r2SCAN+rVV10 predicts that the band of the twist of CH2 bonded to C and Si (mixed with the rock of CH3 bonded to C; the lower in wavenumber of 2 such; one mode per cell) at the reacting site after the step O-H* + O-Si(nPr)Cl2* → (O)2Si(nPr)Cl* + HCl (earlier: Si(nPr)Cl3 binds at O-H and loses Cl as HCl) on amorphous SiO₂ surface model (OH coverage = 4.1 nm⁻²) (1.5 nm² cell) (remark: such values missed their lab check in r2SCAN+rVV10; one small patch, and a learned potential made the glass; the product may have lower forms) has a wave number (harmonic) of 1024 1/cm and a harmonic band position after H → D exchange of 731 1/cm.

r2SCAN+rVV10 gives the band of the antisymmetric Si-C stretch of CH3 bonded to Si (mixed with the rock of CH3 bonded to Si; 2 modes per cell) at the reacting site after the step N-H* + SiMe3Cl → N-SiMe3* + HCl on β-Si₃N₄(0001) (NH₂: 6.0 nm⁻², NH: 6.0 nm⁻²) (1.5 nm² cell) (remark: such values missed their lab check in r2SCAN+rVV10; the product may have lower forms; less sure, as it couples to atoms that were held) a harmonic band position averaged over modes with intensities as weights of 687 1/cm and a harmonic band position after H → D exchange of 556 1/cm.

DFT-r2SCAN predicts that the complex formed by C substituting for As and an As monovacancy in B3 aluminum arsenide (charge +2, Cs symmetry, local vibrational mode: the 8th highest of 8, mostly of atoms other than the defect's C, in a phonon gap) (remark: its lab check passed, but had no case like this; the structure may be metastable in r2SCAN) has a wave number within the harmonic approximation of 260 1/cm and a harmonic LVM frequency (defect carbon as ¹³C instead of ¹²C) of 259 1/cm.

DFT-PBEsol gives the band of the Hf-O stretch of OH bonded to two Hf (one mode per cell) at the reacting site after the step O-H* + MoOCl4 → O-MoOCl3* + HCl on hydroxylated monoclinic HfO₂(-111) with terminal and bridging OH densities of 2.3 and 2.3 nm⁻² respectively (1.3 nm² cell) (remark: such values missed their lab check in r2SCAN+rVV10; other bonds also changed, which the equation doesn't show; the product may have lower forms; less sure, as it couples to atoms that were held) a wave number (harmonic) of 533 1/cm.

r2SCAN+rVV10 predicts that the band of the symmetric C-H stretch of CH3 bonded to C (2 modes per cell) at the reacting site after the step SiH3(NiPr2) → SiH3* + NiPr2* on adsorbate-free Ru(0001) (1.0 nm² cell) (remark: such values missed their lab check in r2SCAN+rVV10; the product may have lower forms) has a harmonic band position averaged over modes with intensities as weights of 3028 1/cm, a ν_anh (Morse estimate) of 2900 1/cm and a harmonic band position after H → D exchange of 2176 1/cm.

HSE06 at r2SCAN's lattice gives the complex formed by B substituting for Ga and a F interstitial in alpha-gallium nitride (charge -1, C3v symmetry, local vibrational mode: the highest of 7, shared by the defect's B and F) a wave number within the harmonic approximation of 1187 1/cm.

rev-vdW-DF2 gives the band of the Ge-H stretch of GeH bonded to Ge and two Si (one mode per cell) at the reacting site after the step SiH3CH3(g) → SiH2CH3* + H* (at two bonded surface atoms (bare Ge and bare Ge)) on otherwise H-saturated Si(110) surface (1.3 nm² cell) (remark: the product may have lower forms) a wave number (harmonic) of 1960 1/cm.

DFT-r2SCAN gives the complex formed by Ta substituting for W and a H interstitial in 2H-tungsten disulfide (2H polytype, at the measured lattice, charge 0, C2v symmetry, local vibrational mode: the 4th highest of 4, mostly of atoms other than the defect's H, in a phonon gap) (remark: its lab check passed, but had no case like this) a wave number within the harmonic approximation of 204 1/cm.

DFT-PBEsol gives the band of the antisymmetric Mo-C stretch of C bonded to three Mo and O (mixed with the skeletal bend at C bonded to three Mo and O; one mode per cell) at the reacting site after the step W(CO)6 → W(CO)5* + CO* on adsorbate-free Mo(110) (1.1 nm² cell) (remark: such values missed their lab check in r2SCAN+rVV10; the product may have lower forms) a wave number (harmonic) of 311 1/cm.

r2SCAN+rVV10 gives a gain peak (mostly the O-H stretch of weakly hydrogen-bonded OH bonded to Al) in the infrared difference spectrum (after less before, reacting groups only, field normal to the surface, 20 cm-1 line width) of the step O-H* + SiMe3(NMe2) → O-SiMe3* + HNMe2 on AlN(10-10) with all Al on-top sites singly occupied by OH and all N on-top sites by H (0.9 nm² cell) (remark: the product may have lower forms) a wave number (harmonic) of 3813 1/cm.

r2SCAN+rVV10 predicts that the band of the bend of OH bonded to two Zn (mixed with the bend of OH bonded to Ga and In; the lower in wavenumber of 2 such; one mode per cell) at the reacting site after the step O-SiH3* + H2O → O-SiH2(OH)* + H2 (earlier: SiH3(NiPr2) binds at O-H and loses NiPr2 as HNiPr2) on amorphous InGaZnO4 with 6.9 OH per nm² (1.2 nm² cell) (remark: such values missed their lab check in r2SCAN+rVV10; one small patch, and a learned potential made the glass; the product may have lower forms) has a wave number (harmonic) of 687 1/cm and a harmonic band position after H → D exchange of 499 1/cm.

DFT-r2SCAN predicts that the complex formed by Sb substituting for Si and an O interstitial in zinc-blende Si₀.₅Ge₀.₅ (an ordered alloy, charge -1, Cs symmetry, local vibrational mode: the 6th highest of 8, mostly of atoms other than the defect's O) has a wave number within the harmonic approximation of 423 1/cm.

RPBE gives the complex formed by B at a substitutional site and Si at a substitutional site in germanium-I (at the measured lattice, charge -1, C3v symmetry, local vibrational mode: the 2nd highest of 4, 2-fold degenerate) a harmonic vibrational frequency (64-site supercell, single k-point) of 550 1/cm.

r2SCAN+rVV10 predicts that the band of the bend of CH bonded to two C and Pt (mixed with the C-C stretch of CH bonded to two C and Pt; the highest in wavenumber of 6 such; one mode per cell) at the reacting site after the step Pt(MeCp)Me3 → C9H15Pt* + H* (Pt(MeCp)Me3 dissociates at a C-H bond of the ring's methyl) on Ir(111) + 1/4 ML O (fcc hollows, 2×2) (1.0 nm² cell) (remark: such values missed their lab check in r2SCAN+rVV10; the product may have lower forms) has a wave number (harmonic) of 1380 1/cm and a harmonic band position after H → D exchange of 1268 1/cm.